Calculated properties

RbLiZnSe2 (I-4m2) was studied in r2SCAN, where its lattice constant a equals 4.148 Å and its c-axis length equals 14.16 Å.